Computed values

PET-OMAD-S (machine-learned potential) run on trigonal AlNb3CN (space group P-3m1) finished: Hill-averaged shear modulus G_H = 105.5 GPa, Hill-averaged Young's modulus = 267.7 GPa, elastic constant C11 = 301.6 GPa, elastic constant C12 = 114.8 GPa, elastic constant C13 = 148.6 GPa, elastic constant C33 = 317.2 GPa
DD-RSH-CAM run on tetragonal Li2GeMoN4 (space group I-4), (001) biaxial strain, ε = +1% finished: theoretical smallest valence-to-conduction band gap at the same k-point = 3.544 eV
DFT-HSE06 run on monoclinic Ga2Ag2TeS3 (space group C2) finished: average volume per atom = 23.8 Å³ per atom
rSCAN run on VMnAl2 (space group F-43m) finished: formation energy from the elements = -0.20 eV per atom
DFT-HSE06 run on marcasite FeS2, (001) biaxial strain, ε = +0.75% finished: theoretical smallest valence-to-conduction band gap at the same k-point = 3.056 eV
PET-MAD-S 1.6+D3(BJ) (machine-learned potential) run on orthorhombic Sn3N4 (space group Pnma) finished: frequency of the lowest Γ-point optical mode (negative values denote imaginary frequencies) = -76.98 cm-1
DFT-PBEsol run on CdZnSi2As4 (space group I-4), -1% biaxial strain in the (100) plane finished: ΔE vs. the undeformed cell = 1.508 meV atom⁻¹, average in-plane stress (tensile positive) = -1.087 GPa
DFT-r2SCAN run on orthorhombic ordered In0.4Al0.6P (space group Imm2) finished: hole conductivity effective mass (directional harmonic mean) = 0.330 m0
HISS+SOC run on PdRhIn2 (space group Fm-3m) finished: theoretical bandgap energy = 0.00 eV
GAM run on monoclinic GaAlIn2Te4 (space group Cm) (remark: doubtful: it relaxed to a cell whose proportions differ from the given one's by over 8%) finished: theoretical bandgap energy = 1.04 eV
GAM run on AlVO4 (space group Cmcm), on the lattice of ScVO4 finished: mean electronic dielectric constant ε_∞ = 3.903, directionally averaged long-wavelength refractive index = 1.976
DFT-PBEsol run on hexagonal Hf4O2AsTe (space group P-6m2) finished: elastic constant C33 = 257.9 GPa, elastic constant C44 = 42.19 GPa, Poisson's ratio (Hill) = 0.366, longitudinal sound velocity v_l (polycrystalline) = 4.099 km s⁻¹, aggregate shear-wave velocity V_S = 1.884 km s⁻¹, elastic Debye temperature θ_D = 250.5 K
SCAN0 run on rhombohedral Na2CsSb (space group R-3m) finished: theoretical bandgap energy = 1.63 eV
DFT-HSE06 run on orthorhombic Zn2Ni2Co3FeN2 (space group Fmmm) finished: formation energy from the elements = -0.17 eV per atom
DFT-PBEsol run on MgCdZn2O4 (space group Amm2) finished: CBM effective mass = 0.17 m0
DFT-PBEsol run on monoclinic GaInB3P5 (space group Cm) finished: average volume per atom = 15.3 Å³ per atom